DFT results

| formula | symmetry | case | functional | remark | theoretical energy gap [eV] | experimental value |
|---|---|---|---|---|---|---|
| AlCuSiTe4 | I-4, #82 | -2% equibiaxial strain in (001) | HSE06 hybrid DFT | - | 1.71 | - |
| L21 SnCo2Sc | - | - | HSE06 hybrid DFT | - | 0.00 | - |
| Cs2GeClBr3 | Immm, #71 | (001) biaxial strain, ε_∥ = -3%, ε_⊥ = 0 | SCAN+rVV10 | - | 1.09 | - |
| C6H6N2O2 | Pna21, #33 | under an applied pressure of 2 GPa | r2SCAN+D3(BJ) | - | 2.86 | - |
| Zr7TaSi8 | Cm | - | r2SCAN meta-GGA | - | 0.00 | - |
| molybdenum niobium tin sulfide Mo2NbSnS8 | Amm2, #38 | -1.6% strain applied along the [001] axis | HSE12 | - | 0.00 | - |
| C6Br6 | P21/c, #14 | - | r2SCAN+D3(BJ) | - | 2.61 | - |
| ScPdSn intermetallic | P-62m, #189 | uniaxially strained by +2% along [0001], zero transverse strain | AM05 | - | 0.00 | - |
| Ni3InSnS2 | R-3m | +1.5% biaxial strain in the (0001) plane, other dimensions held | PBEsol+DMFT | - | 0.00 | - |
| C2H3AuClN | P21/m, #11 | under an applied pressure of 1.5 GPa | GW (G₀W₀@r2SCAN) | - | 5.14 | - |
| Nb2CrMo intermetallic | P4/mmm, #123 | - | HSE06 hybrid DFT | - | 0.00 | - |
| NbRu5Al4 intermetallic | P4/mmm, #123 | under an applied pressure of 5 GPa | HSE06 hybrid DFT | - | 0.00 | - |
| platinum zirconium tin selenide PtZrSnSe6 | P312, #149 | - | TM | - | 0.70 | - |
| Ti2YS4I | P4/mmm, #123 | (001) biaxial strain, ε_∥ = -3%, ε_⊥ = 0 | r2SCAN meta-GGA | - | 0.00 | - |
| hafnium titanium germanide HfTiGe | P4/nmm, #129 | - | HSEsol | - | 0.00 | - |
| C10H20N6NiO8S2 | P-1, #2 | under an applied pressure of 2 GPa | HSE06+D3(BJ) | doubtful: the cell isn't fully relaxed | 3.71 | - |
| titanium telluride Ti3Te4 | R-3, #148 | -2% equibiaxial strain in (0001) | DFT-LDA | - | 0.00 | - |
| BaLuTe2F | P4/mmm | - | HSE06 hybrid DFT | - | 1.57 | - |
| YGe3 | Cmcm | +2% biaxial strain in the (100) plane, other dimensions held | HSE06 hybrid DFT | - | 0.00 | - |
| ordered In0.75Ga0.25Te | - | 2D sheet, uniaxially strained by +0.75% along a shortest lattice vector | HSE06@PBE | - | 1.86 | - |
| sodium niobium sulfide NaNbS3 | Amm2, #38 | - | HSE06 hybrid DFT | - | 0.17 | - |
| Mg2Ti4CN | P-3m1 | on the lattice of Mg2Zr4CN | r2SCAN meta-GGA | - | 0.00 | - |
| C2N2S | Cmce, #64 | at the lattice parameters of C2N2Se | DSH | - | 7.80 | - |
| lead strontium oxide PbSr4O5 | C2/m, #12 | - | HSE06 hybrid DFT | - | 3.92 | - |
| Ru3Ni2Al5 intermetallic | P2/m, #10 | +0.75% equibiaxial strain in (001) | AM05 | - | 0.00 | - |
| vanadium molybdenum boride VMoB3 | Amm2, #38 | ordered Amm2 structure with 56% unlike-atom pairs | HSE06 hybrid DFT | - | 0.00 | - |
| lead tin sulfide Pb3SnS4 | Cmmm, #65 | under an applied pressure of 1.5 GPa | PBE0 | doubtful: the run may have ended in a false, metastable or unconverged electronic or spin state | 0.51 | - |
| yttrium indium hafnium oxide YInHf2O7 | Imma, #74 | - | HISS | - | 3.66 | - |
| TaZrSe2 | P63/mmc | - | DFT-LDA | - | 0.00 | - |
| SnCdP2 chalcopyrite | - | +3% equibiaxial strain in (001) | HSE06 hybrid DFT | - | 0.95 | unstrained SnCdP2 (I-42d): band gap 1.14 eV |
| tin indium bismuth telluride SnInBiTe4 | - | 2D sheet | HSEsol | - | 0.53 | - |
| Sc3Ni2Ag intermetallic | P4/mmm, #123 | -1.2% equibiaxial strain in (100) | r2SCAN meta-GGA | - | 0.00 | - |